r2SCAN meta-GGA gives monoclinic Ti2Pd3Cu2 in C2/m, no. 12 a reflectivity (450 nm) of 52 %, a reflectivity (550 nm) of 55 %, a reflectivity (633 nm) of 54 % and a reflectivity (650 nm) of 54 %. HSE06 hybrid DFT gives rhombohedral TlAtBr2 in R-3m, no. 166 a calculated band gap of 2.2 eV. r2SCAN+U predicts that orthorhombic Cu2Cr2O7 in Fdd2, no. 43 has a minimum Cr–O interatomic distance of 1.65 Å and a minimum Cu–O interatomic distance of 1.93 Å. r2SCAN+rVV10 gives La4SnTe2Se in P2/m a DOS at the Fermi level of 0.45 per eV per atom. r2SCAN meta-GGA predicts that orthorhombic Ti4Mo3Pd in Pmmm, no. 47 (remark: metallic, and in good metals electrons carry most of the heat) has a Pugh's ratio B/G of 3.60, a longitudinal sound velocity v_L of 5.62 km/s, a shear wave velocity of 2.53 km/s, an average speed of sound of 2.86 km/s, a Debye temperature θ_D of 340 K and a κ_min of 0.95 W/m-K. r2SCAN meta-GGA gives orthorhombic Y6Au5Ga in Immm, no. 71 an electron occupation of the 4d subshell per yttrium atom of 2.1, an E_F-referenced center of mass of the occupied Y 4d partial DOS of -2.61 eV, an electron occupation of the 5d subshell per gold atom of 9.6, an E_F-referenced center of mass of the occupied Au 5d partial DOS of -5.06 eV, an electron occupation of the 4s subshell per gallium atom of 1.3 and an E_F-referenced center of mass of the occupied Ga 4s partial DOS of -6.33 eV. r2SCAN meta-GGA predicts that tetragonal HfTaN in P4/nmm, no. 129 has a bare intraband plasma frequency ħω_p of 5.12 eV, a localised surface plasmon Q factor (−ε_1/ε_2) for 633 nm light of 0.37, a solar absorptivity of the opaque material of 42 %, a daylight transmittance of a 10 nm film of 35 % and an absorptive part ε_2 of the interband dielectric function averaged from 800 to 2500 nm of 27. r2SCAN+U gives triclinic ZnIn2VO6 in P1, no. 1 a formation energy of -2.0 eV per atom. r2SCAN meta-GGA predicts that monoclinic Ca2OClF in C2/m, no. 12 has a calculated direct band gap of 4.51 eV. HSE06 hybrid DFT predicts that monoclinic C7H10N2O6 in P21, no. 4 has a calculated band gap of 6.0 eV. r2SCAN meta-GGA gives monoclinic K2Cd2PoO6 in C2/m, no. 12 a b-axis electron effective mass of 0.47 mₑ, an effective electron mass at 6° to the a direction of 0.48 mₑ and an electron effective mass along a direction 6° from the reciprocal axis c* of 0.71 mₑ. r2SCAN meta-GGA predicts that rhombohedral K7SrY2B15O30 in R32, no. 155 has an effective mass of electrons in the (001) plane of 0.65 mₑ and an electron effective mass along c of 0.62 mₑ. r2SCAN+U+rVV10 gives monoclinic VBrCl3 in P21/m, no. 11 a minimum V–Cl interatomic distance of 2.14 Å and a minimum V–Br interatomic distance of 2.28 Å. r2SCAN meta-GGA gives NaBi2Sb3O11 in Pn-3 a pressure coefficient of the band gap dE_g/dP of 45.4 meV/GPa, a calculated band gap volume deformation potential of -5.65 eV, a calculated volume deformation potential of the minimum direct band gap of -5.41 eV and a bulk modulus −V(∂P/∂V) of 125 GPa. r2SCAN meta-GGA predicts that orthorhombic DyNiGe3 in Cmmm, no. 65 has a bare plasma frequency ω_pl of 4.14 eV, a root-mean-square Fermi velocity of 6.92 ×10⁵ m/s, a λ × ρ_0 of 21.3 ×10⁻¹⁶ Ω m², a minimum plasma energy ħω_p of 2.57 eV, a plasma frequency along the direction where it is highest of 4.82 eV and a ρλ along the most favorable axis of 15.9 ×10⁻¹⁶ Ω m². r2SCAN meta-GGA predicts that tetragonal La2Ni3PdP4 in P-4m2, no. 115 has a bare plasma frequency ω_pl of 3.51 eV, a root-mean-square Fermi velocity of 4.57 ×10⁵ m/s, a λ × ρ_0 of 19.4 ×10⁻¹⁶ Ω m², a minimum plasma energy ħω_p of 2.55 eV, a plasma frequency along the direction where it is highest of 3.90 eV and a ρλ along the most favorable axis of 15.2 ×10⁻¹⁶ Ω m². r2SCAN meta-GGA gives rhombohedral Li2CeTeO6 in R-3, no. 148 a minimum Te–O interatomic distance of 1.93 Å, a minimum Li–O interatomic distance of 1.96 Å and a minimum Ce–O interatomic distance of 2.26 Å. r2SCAN meta-GGA gives orthorhombic NbVMn in Imma, no. 74 a d ln M/d ln V of 3.38 and a bulk modulus −V(∂P/∂V) of 161 GPa. r2SCAN meta-GGA predicts that orthorhombic EuBiW2O9 in Pnma, no. 62 has an electron effective mass along c of 20 mₑ. r2SCAN meta-GGA predicts that Rb2Pd3S4 in Fddd has an electron occupation of the 4p subshell per rubidium atom of 6.0, a VBM-referenced center of mass of the occupied Rb 4p partial DOS of -11.12 eV, an electron occupation of the 4d subshell per palladium atom of 8.9, a VBM-referenced center of mass of the occupied Pd 4d partial DOS of -2.48 eV, an electron occupation of the 3p subshell per sulfur atom of 4.7 and a VBM-referenced center of mass of the occupied S 3p partial DOS of -2.90 eV. r2SCAN meta-GGA predicts that rhombohedral Y2Ir2Zn15 in R-3m, no. 166 has a density of states at the Fermi level with spin-orbit coupling of 0.29 per eV per atom and a cohesive energy per atom with spin-orbit coupling (SOC) of 2.58 eV per atom. r2SCAN shifted to the HSE06 gap gives PbYbF5 in C2/c an optical absorption edge at 1 μm⁻¹ (direct transitions only) of 5.31 eV, a calculated absorption edge offset above E_g of 0.02 eV, an optical absorption edge at 10 μm⁻¹ (direct transitions only) of 9.98 eV, a direct contribution to the absorption coefficient at 589 nm of 0.00 per μm and an ideal PCE at 0.5 μm absorber thickness (direct transitions only) of 0.0 %. r2SCAN shifted to the HSE06 gap predicts that hexagonal KTlSc2S4 in P-6m2, no. 187 has a calculated absorption edge offset above E_g of 1.22 eV, an optical absorption edge at 10 μm⁻¹ (direct transitions only) of 3.67 eV, a direct contribution to the absorption coefficient at 589 nm of 0.00 per μm and an ideal PCE at 0.5 μm absorber thickness (direct transitions only) of 1.2 %. r2SCAN meta-GGA predicts that monoclinic TiTa5C6 in C2/m, no. 12 has a calculated band gap of 0.0 eV. r2SCAN meta-GGA predicts that tetragonal Ca2Ag3Al5 in P-4m2, no. 115 has a V_zz(Ca) of 1.72 ×10²¹ V/m², a η_Q(Ca) of 0.24, a size of the Ca NMR quadrupolar coupling C_Q of 1.70 MHz and a highest Ca NQR frequency of 0.361 MHz. r2SCAN meta-GGA predicts that TiGeAs in P4/nmm has a real part ε_1 of the complex permittivity for 633 nm light of 18 and an imaginary part of the dielectric constant at a wavelength of 633 nm of 19. r2SCAN meta-GGA gives tetragonal La5Si3 in I4/mcm, no. 140 an avg. Bader charge (La) of 1.09 e and an avg. Bader charge (Si) of -1.81 e. r2SCAN shifted to the HSE06 gap gives tetragonal Nb4Rh5Bi5 in I-4, no. 82 an ordinary-ray index of refraction at a wavelength of 589 nm of 6.12 and a c-axis refractive index at 589 nm of 6.40. r2SCAN meta-GGA predicts that the 151Eu Mössbauer spectrum of Eu2ZnGa in Fm-3m has a chemical isomer shift of europium with respect to EuF3 of -6.4 mm/s, a Eu quadrupole coupling constant of 1.73 mm/s, a V_zz(Eu) of 1.38 ×10²¹ V/m² and a η_Q(Eu) of 0.00. r2SCAN+rVV10 predicts that K2NaPaTe4 in P2/m has a b-axis electron effective mass of 3.4 mₑ. r2SCAN+rVV10 shifted to the HSE06 gap predicts that NaLa2PaSe6 in R3 has a refractive index in the long-wavelength limit of 2.44, a clamped-ion dielectric permittivity ε(∞) of 5.96, a 589 nm refractive index of 2.64, an optical anisotropy Δn in the long-wavelength limit of 0.022, a Δn(589 nm) of 0.018 and an Abbe no. of 8.4. r2SCAN meta-GGA gives rhombohedral Ca4MnNb3N8 in R-3m, no. 166 a formation energy of -1.3 eV per atom.